Computed values

CuAl4InO8 [R3m], on the lattice of CuAl4GaO8 by HSE -> lowest q = 0 optical phonon frequency ν_opt (minus sign if imaginary) 105.8 cm^-1
K2NaBr3 [Immm, no. 71] by r²SCAN -> harmonic average of the effective mass of holes over crystal directions 1.428 m_e, highest phonon frequency at q = 0 for the cell used in the calculation 143.3 cm^-1
Si2SnGe [Cc, no. 9], [001] axis strained uniaxially by -1% by GFN1-xTB (tight binding) -> volume per atom 24.5 Å3/atom
LiClF4 [I-4, no. 82] by r2SCAN+D3(BJ)-ATM -> volume per atom 14.0 Å3/atom
Sr4Ti3O10 [I4/mmm, no. 139], -1.6% (110) biaxial strain by TASK -> computed lowest direct bandgap 2.975 eV
SrPbSO6 [P312, no. 149], same cell size and shape as CaPbSO6 by GGA-PBEsol (remark: without LO-TO splitting) -> maximum zone-center phonon frequency (no LO-TO splitting) 745 cm^-1
Ga5N4As [I-4m2] by GGA-PBEsol -> lowest q = 0 optical phonon frequency ν_opt (minus sign if imaginary) 69.46 cm^-1
Ba2AuBi [Fm-3m, no. 225], same cell size and shape as Ba2AuSb by WC -> computed bandgap energy 0.41 eV
Ti3Pd5 [P4/mmm, no. 123], +3% (001) biaxial strain by r²SCAN (remark: without LO-TO splitting) -> maximum zone-center phonon frequency (no LO-TO splitting) 257 cm^-1
Rb2NaTa3O9 [P-3m1, no. 164] by GGA-PBEsol -> lowest q = 0 optical phonon frequency ν_opt (minus sign if imaginary) -62.24 cm^-1, average high-frequency dielectric constant 5.557, static refractive index n(0) averaged over directions 2.357, Δn (n_e − n_o) -0.002
BaPd2Sn2 [C2/m, no. 12] by HSE -> volume per atom 25.3 Å3/atom
NaCu3SSe [P3m1, no. 156] by PET-OMAD-S (machine-learned potential) -> lowest q = 0 optical phonon frequency ν_opt (minus sign if imaginary) 31.62 cm^-1